Simulation summary

orthorhombic Nb<sub>3</sub>VB<sub>7</sub> [Cmcm, no. 63]; r2SCAN; unscreened plasma energy of free electrons: 3.71 eV; least unscreened plasma energy over polarisations: 3.24 eV; lowest plasmon: 23.20 eV; plasmonic quality −ε1/ε2 at 633 nm: 0.18; sunlight absorbed by an opaque piece: 36 %; daylight through a 10 nm film: 21 %
tetragonal CeTcAsN [P4/nmm, no. 129]; r2SCAN; resistivity times mean free path along worst axis: 471 ×10⁻¹⁶ Ω m²; spin polarisation of current: -4 %
rhombohedral ThRuH<sub>6</sub> [R-3m, no. 166]; r2SCAN; calculated least direct gap with spin-orbit coupling: 2.79 eV
rhombohedral Nb<sub>2</sub>Fe<sub>3</sub>Ge [R-3m, no. 166]; r2SCAN; nearest neighbours (Fe–Fe): 2.43 Å; nearest neighbours (Fe–Ge): 2.48 Å; nearest neighbours (Nb–Ge): 2.85 Å